Computed values

Q: What does HSE06 ΔSCF on r2SCAN+rVV10 geometries give for an N atom (in C16H41HfN4; bonded to 2 C and Hf; N-C 1.46 Å, N-Hf 2.01 Å) of reacted Hf(NEt2)4 (turned into C16H41HfN4 (with H from the slab, on O)) on am-SiO$_2$ with a surface OH concentration of 4.1 per nm² (coverage 0.34 per nm²) (remark: its lab check passed, but had no case like this; one small patch, and a learned potential made the glass; the surface is metastable, as it has a lower form; other products may be lower)?
A: The N 1s BE (vs. E$_{vac}$ of the adsorbate-free surface, one-point calibration to experiment) is 402.88 eV.

Task: estimate the r2SCAN ΔSCF on r2SCAN+rVV10 geometries result for a surface N atom (bonded to 2 H and Si, and to Hf of the adsorbate; 0.1 Å above the adsorbate-free surface's top heavy atom) beside intact adsorbed HfF4 on amorphous Si3N4 with 4.3 NH2 and 4.3 NH per nm² (coverage 0.86 per nm²) (remark: its lab check passed, but had no case like this; one small patch, and a learned potential made the glass; the surface is metastable, as it has a lower form).
Answer: N 1s BE (vs. E$_{vac}$ of the adsorbate-free surface, one-point calibration to experiment) 403.50 eV, ΔE$_B$(N 1s) relative to the substrate line 2.48 eV, ΔBE_initial(N 1s) vs. substrate peak 1.62 eV and final-state component of the N 1s CLS (referenced to the substrate line) 0.86 eV